First-principles data

At the r2SCAN meta-GGA level, Fe on Si's site in CoSi2 (Fm-3m) (remark: not checked against measurements) shows an E$_{f}$ − E$_{f}$,min for Fe sites, Co-rich limit bounded by zero native defect formation energy of 1.02 eV, an E$_{f}$ − E$_{f}$,min for Fe sites, Si-rich limit bounded by zero native defect formation energy of 1.70 eV and a formation energy relative to the most stable Fe site, at the midpoint of the chemical potential range of 1.26 eV.